DFT results

With rev-vdW-DF2 on r²SCAN+rVV10 geometries, we obtain for single Al atom on free-standing graphene with a six-atom vacancy (one ring removed) whose 6 edge atoms are each terminated by one F (remark: the same calculation in r2SCAN+rVV10 missed its lab check; a lower state that displaces an atom of the sheet isn't counted) a binding energy (at its deepest site, against the free atom, positive if bound) of 1.07 eV and an energy relative to an adatom on the pristine sheet (at its deepest site) of 0.08 eV.
Calculations on single molybdenum adatom on suspended monolayer MoSe$_{2}$ (1H polytype) without defects with r²SCAN+rVV10 (remark: this method missed its lab check; a lower state that displaces an atom of the sheet isn't counted) yield a binding energy (at its deepest site, against the free atom, positive if bound) of 1.46 eV and an energy relative to bulk Mo (at its deepest site) of 4.53 eV.
With rev-vdW-DF2 on r²SCAN+rVV10 geometries, we obtain for one Al atom adsorbed on a freestanding 1H-MoS$_{2}$ monolayer bearing one upper-surface V_S, at 4% biaxial tension (remark: the same calculation in r2SCAN+rVV10 missed its lab check) a binding energy (at its deepest site, against the free atom, positive if bound) of 3.29 eV, an energy relative to the free atom (at the transition state for passing through) of -0.60 eV, an energy relative to an adatom on the pristine sheet (at its deepest site) of -1.21 eV and an energy relative to an adatom on the pristine sheet (at the transition state for passing through) of 1.48 eV.
Calculations on one gold atom on a suspended hexagonal BN single layer with a four-atom nanopore centred on a missing B site, its three neighbours also missing with r²SCAN+rVV10 (remark: this method missed its lab check) yield a binding energy (at its deepest site, against the free atom, positive if bound) of 2.22 eV, an energy relative to the free atom (at the transition state for passing through) of -2.10 eV, an energy relative to bulk Au (at its deepest site) of 1.60 eV, an energy relative to bulk Au (at the transition state for passing through) of 1.72 eV, an energy relative to an adatom on the pristine sheet (at its deepest site) of -1.68 eV and an energy relative to an adatom on the pristine sheet (at the transition state for passing through) of -1.56 eV.
Calculations on the O–O complex, with each O sitting off-centre in its own Ir vacancy, in Ir (iridium) [Fm$\bar{3}$m] (108-site supercell) with PBEsol on rescaled r²SCAN geometries (remark: the same calculation in r2SCAN missed its lab check on indium's pairs in Cu and Ag; may include binding to the vacancy beside O; the two sharing one site, which wasn't tried, may be lower; the interaction reaches far, so further shells and periodic images may matter) yield a binding energy (of the most stable configuration found, positive if they attract) of 0.755 eV.
Calculations on W (single atom) / free-standing pristine 1L 1T-TiS$_{2}$ with HSE06+rVV10 on r²SCAN+rVV10 geometries (remark: the same calculation in r2SCAN+rVV10 missed its lab check; a lower state that displaces an atom of the sheet isn't counted) yield a binding energy (at its deepest site, against the free atom, positive if bound) of 5.28 eV.
Calculations on the substitutional-interstitial Al-O pair (Al on the Mo site) in Mo (molybdenum) [Im$\bar{3}$m] (108-site supercell, 1.77 Å apart, sharing no host neighbours, O beside 5 Mo) with RPBE on rescaled r²SCAN geometries (remark: not checked against measurements; the interaction reaches far, so further shells and periodic images may matter) yield a binding energy (positive if they attract) of 0.963 eV.
With r²SCAN+rVV10, we obtain for one Cl atom on free-standing pristine monolayer 1H-WS2 (remark: barely checked against measurements) a binding energy (at its deepest site, against the free atom, positive if bound) of 0.80 eV and an energy relative to ½ Cl2 (at its deepest site) of 0.49 eV.
With r²SCAN+rVV10, we obtain for single Ag atom on free-standing monolayer 1H-MoSe$_{2}$ with a V_MoSe6 vacancy complex (one Mo and its six Se neighbours missing) (remark: this method missed its lab check; the empty opening is metastable) a binding energy (at its deepest site, against the free atom, positive if bound) of 4.21 eV, an energy relative to bulk Ag (at its deepest site) of -1.05 eV and an energy relative to an adatom on the pristine sheet (at its deepest site) of -3.37 eV.
Calculations on one Al atom on free-standing monolayer h-BN with a single B vacancy whose 3 rim atoms are replaced by O with r²SCAN+rVV10 (remark: this method missed its lab check) yield a binding energy (at its deepest site, against the free atom, positive if bound) of 0.51 eV, an energy relative to the free atom (at the transition state for passing through) of 0.80 eV, an energy relative to bulk Al (at its deepest site) of 3.22 eV, an energy relative to bulk Al (at the transition state for passing through) of 4.54 eV, an energy relative to an adatom on the pristine sheet (at its deepest site) of -0.22 eV and an energy relative to an adatom on the pristine sheet (at the transition state for passing through) of 1.10 eV.
Calculations on the C-Cl pair (interstitial C and Cl on Cu's site) in Cu [Fm-3m] (108-site supercell) with PBEsol on rescaled r²SCAN geometries (remark: not checked against measurements) yield a binding energy (of the most stable configuration found, positive if they attract) of 0.184 eV.
With rev-vdW-DF2 on r²SCAN+rVV10 geometries, we obtain for H/graphene (single atom, free-standing sheet, C₆-ring vacancy with its 6 edge atoms replaced by N) (remark: barely checked against measurements) a binding energy (at its deepest site, against the free atom, positive if bound) of 3.50 eV, an energy relative to ½ H2 (at its deepest site) of -1.08 eV and an energy relative to an adatom on the pristine sheet (at its deepest site) of -2.55 eV.
Calculations on one Na atom on a free-standing graphene membrane with an O-substituted one-ring nanopore (6 C atoms missing, 6 rim atoms replaced by O) with rev-vdW-DF2 on r²SCAN+rVV10 geometries (remark: the same calculation in r2SCAN+rVV10 missed its lab check) yield a binding energy (at its deepest site, against the free atom, positive if bound) of 1.73 eV and an energy relative to an adatom on the pristine sheet (at its deepest site) of -1.02 eV.
With r²SCAN, we obtain for interstitial C paired with interstitial N in CuAl$_{2}$ (copper dialuminide) [I4/mcm] (θ phase structure, 96-site supercell) (remark: not checked against measurements) a binding energy (of the most stable configuration found, positive if they attract) of 0.275 eV.
Calculations on free-standing monolayer 1H-MoS$_{2}$ with one Nb_Mo substitutional defect and one adsorbed W atom with r²SCAN+rVV10 (remark: this method missed its lab check; a lower state that displaces an atom of the sheet isn't counted) yield a binding energy (at its deepest site, against the free atom, positive if bound) of 4.13 eV, an energy relative to bulk W (at its deepest site) of 4.23 eV and an energy relative to an adatom on the pristine sheet (at its deepest site) of -2.21 eV.
Calculations on a single Ru adatom on free-standing pristine monolayer 1H-WSe$_{2}$ under 2% biaxial tensile strain with r²SCAN+rVV10 (remark: this method missed its lab check) yield a binding energy (at its deepest site, against the free atom, positive if bound) of 2.48 eV, an energy relative to the free atom (at the transition state for passing through) of -1.65 eV, an energy relative to bulk Ru (at its deepest site) of 4.19 eV and an energy relative to bulk Ru (at the transition state for passing through) of 5.02 eV.
Calculations on lone gold atom on a free-standing one-layer 1H-WSe$_{2}$ membrane with a top-side Se vacancy dimer with r²SCAN+rVV10 (remark: this method missed its lab check) yield a binding energy (at its deepest site, against the free atom, positive if bound) of 3.35 eV, an energy relative to the free atom (at the transition state for passing through) of 1.23 eV, an energy relative to bulk Au (at its deepest site) of 0.46 eV, an energy relative to bulk Au (at the transition state for passing through) of 5.04 eV, an energy relative to an adatom on the pristine sheet (at its deepest site) of -2.41 eV and an energy relative to an adatom on the pristine sheet (at the transition state for passing through) of 2.18 eV.
With HSE06+rVV10 on r²SCAN+rVV10 geometries, we obtain for Mn (single atom) / free-standing pristine 1L 1T-HfS$_{2}$ (remark: the same calculation in r2SCAN+rVV10 missed its lab check; may not be converged) a binding energy (at its deepest site, against the free atom, positive if bound) of 1.83 eV and an energy relative to the free atom (at the transition state for passing through) of 1.34 eV.
Calculations on one Sr atom on free-standing pristine monolayer 1T-HfSe2 with r²SCAN+rVV10 (remark: this method missed its lab check; may not be converged) yield a binding energy (at its deepest site, against the free atom, positive if bound) of 3.46 eV, an energy relative to the free atom (at the transition state for passing through) of 1.92 eV, an energy relative to bulk Sr (at its deepest site) of -1.48 eV and an energy relative to bulk Sr (at the transition state for passing through) of 3.89 eV.
Calculations on individual Ni atom on a free-standing 1H-WS$_{2}$ membrane with a defect cut from its upper face by removing one W and three S atoms bonded to it with r²SCAN+rVV10 (remark: this method missed its lab check) yield a binding energy (at its deepest site, against the free atom, positive if bound) of 5.32 eV, an energy relative to the free atom (at the transition state for passing through) of -5.25 eV, an energy relative to bulk Ni (at its deepest site) of -0.48 eV, an energy relative to bulk Ni (at the transition state for passing through) of -0.40 eV, an energy relative to an adatom on the pristine sheet (at its deepest site) of -2.33 eV and an energy relative to an adatom on the pristine sheet (at the transition state for passing through) of -2.25 eV.
Calculations on a single V atom on free-standing graphene with a divacancy, 4 rim atoms replaced by N and O in turn with rev-vdW-DF2 on r²SCAN+rVV10 geometries (remark: the same calculation in r2SCAN+rVV10 missed its lab check) yield a binding energy (at its deepest site, against the free atom, positive if bound) of 4.77 eV, an energy relative to the free atom (at the transition state for passing through) of -4.65 eV, an energy relative to an adatom on the pristine sheet (at its deepest site) of -3.50 eV and an energy relative to an adatom on the pristine sheet (at the transition state for passing through) of -3.39 eV.
Calculations on one Au atom on free-standing pristine monolayer 1H-MoS2, at 6% biaxial tension with HSE06+rVV10 on r²SCAN+rVV10 geometries (remark: the same calculation in r2SCAN+rVV10 missed its lab check) yield a binding energy (at its deepest site, against the free atom, positive if bound) of 1.10 eV and an energy relative to the free atom (at the transition state for passing through) of -0.06 eV.
With HSE06+rVV10 on r²SCAN+rVV10 geometries, we obtain for Cd (single atom) / free-standing pristine 1L InSe (remark: the same calculation in r2SCAN+rVV10 missed its lab check) a binding energy (at its deepest site, against the free atom, positive if bound) of 0.21 eV and an energy relative to the free atom (at the transition state for passing through) of 1.45 eV.
Calculations on one Ag atom on free-standing monolayer 1H-TaS2 with two S vacancies, one in each face and as close as they can be with RPBE on rev-vdW-DF2 geometries (remark: the same calculation in r2SCAN+rVV10 missed its lab check) yield a binding energy (at its deepest site, against the free atom, positive if bound) of 2.15 eV, an energy relative to the free atom (at the transition state for passing through) of -0.03 eV, an energy relative to an adatom on the pristine sheet (at its deepest site) of -0.80 eV and an energy relative to an adatom on the pristine sheet (at the transition state for passing through) of 1.32 eV.
Calculations on the O_i–O_i defect pair in Co (cobalt) [Fm$\bar{3}$m] (108-site supercell, 2.46 Å apart, sharing 2 host neighbours, each O beside 6 Co, parallel moments) with RPBE on rescaled r²SCAN geometries (remark: not checked against measurements) yield a binding energy (positive if they attract) of 0.219 eV.
Calculations on single iron adatom on suspended monolayer TaS$_{2}$ (1H polytype) without defects with r²SCAN+rVV10 on rev-vdW-DF2 geometries (remark: this method missed its lab check; noisy, as this method makes the sheet falsely magnetic) yield a binding energy (at its deepest site, against the free atom, positive if bound) of 3.96 eV and an energy relative to the free atom (at the transition state for passing through) of -1.11 eV.
With RPBE on r²SCAN+rVV10 geometries, we obtain for one Ta atom on free-standing monolayer 1T-TiS2 with one S vacancy in the upper face (remark: the same calculation in r2SCAN+rVV10 missed its lab check; the atom pulls one of the sheet's from its place) a binding energy (at its deepest site, against the free atom, positive if bound) of 6.35 eV, an energy relative to the free atom (at the transition state for passing through) of -4.60 eV, an energy relative to an adatom on the pristine sheet (at its deepest site) of -0.40 eV and an energy relative to an adatom on the pristine sheet (at the transition state for passing through) of 1.34 eV.
Calculations on one W atom on free-standing pristine graphene, at 6% biaxial tension with r²SCAN+rVV10 (remark: this method missed its lab check) yield a binding energy (at its deepest site, against the free atom, positive if bound) of 1.21 eV, an energy relative to the free atom (at the transition state for passing through) of 0.62 eV, an energy relative to bulk W (at its deepest site) of 7.15 eV and an energy relative to bulk W (at the transition state for passing through) of 8.98 eV.
Calculations on one Fe atom on free-standing monolayer 1H-NbS2 with two S vacancies, one in each face and as close as they can be with RPBE on rev-vdW-DF2 geometries (remark: the same calculation in r2SCAN+rVV10 missed its lab check) yield a binding energy (at its deepest site, against the free atom, positive if bound) of 3.68 eV, an energy relative to the free atom (at the transition state for passing through) of -1.95 eV, an energy relative to an adatom on the pristine sheet (at its deepest site) of 0.24 eV and an energy relative to an adatom on the pristine sheet (at the transition state for passing through) of 1.98 eV.
Calculations on one Cu atom on free-standing monolayer 1H-MoSe2 with two Se vacancies, one in each face and as close as they can be with HSE06+rVV10 on r²SCAN+rVV10 geometries (remark: the same calculation in r2SCAN+rVV10 missed its lab check) yield a binding energy (at its deepest site, against the free atom, positive if bound) of 2.94 eV, an energy relative to the free atom (at the transition state for passing through) of -0.62 eV, an energy relative to an adatom on the pristine sheet (at its deepest site) of -1.67 eV and an energy relative to an adatom on the pristine sheet (at the transition state for passing through) of 0.65 eV.
Calculations on the complex of off-centre F_Al with one H interstitial in Al (aluminum) [Fm$\bar{3}$m] (108-site supercell, 2.19 Å apart, sharing 2 host neighbours, F beside 3 Al, H beside 4 Al) with PBEsol on rescaled r²SCAN geometries (remark: not checked against measurements; takes r2SCAN's k-mesh correction, which is too large for this functional; may include binding to the vacancy beside F; the interaction reaches far, so further shells and periodic images may matter) yield a binding energy (positive if they attract) of 0.108 eV.
Calculations on one Mn atom on a free-standing graphene membrane with a N-substituted one-ring nanopore (6 C atoms missing, 6 rim atoms replaced by N) with RPBE on r²SCAN+rVV10 geometries (remark: the same calculation in r2SCAN+rVV10 missed its lab check) yield a binding energy (at its deepest site, against the free atom, positive if bound) of 3.75 eV and an energy relative to an adatom on the pristine sheet (at its deepest site) of -3.98 eV.